r²SCAN ΔSCF on r²SCAN+rVV10 geometries run on clean NiSi(010) surface (indexed in Pnma with b as the shortest axis), surface Si atom (bonded to 4 Ni and Si, and to F and W of the adsorbate; 0.2 Å above the adsorbate-free surface's top heavy atom) beside intact adsorbed WF6, coverage = 0.89/nm2 (remark: its lab check passed, but had no case like this; the thin slab distorts; the surface is metastable, as it has a lower form; partly dissociated, with a bond stretched by over 18%; at best metastable, as a reacted form is lower) finished: Si 2p3/2 binding energy (referenced to the Fermi level, calibrated to one measured line) = 99.91 eV, Si 2p3/2 BE shift from the substrate signal = 0.34 eV, initial-state part of BE(Si 2p3/2) − BE(substrate Si 2p3/2) = 0.30 eV, screening component of the substrate-referenced silicon 2p3/2 binding-energy shift = 0.04 eV
HSE06 ΔSCF on r²SCAN+rVV10 geometries run on (101) surface of α-cristobalite SiO₂ with a single-silanol density of 4.9 nm⁻², Si atom (in C2H7Si; bonded to H and 2 C, and to O of the surface) of the adsorbed product of the step O-SiMe2(NMe2)* → O-SiHMe2* + MeN=CH2 (earlier: SiMe2(NMe2)2 binds at O-H and loses NMe2 as HNMe2), coverage = 0.61/nm2 (remark: its lab check passed, but had no case like this; the product may have lower forms) finished: Si 2p3/2 binding energy (referenced to the vacuum level of the adsorbate-free surface, calibrated to one measured line) = 106.82 eV, Si 2p3/2 BE shift from the substrate signal = -1.87 eV